α-silver aluminium oxide | DFT-r2SCAN | elastic constant C33 510.4 GPa | elastic constant C44 16.79 GPa | Poisson's ratio (Hill average) 0.339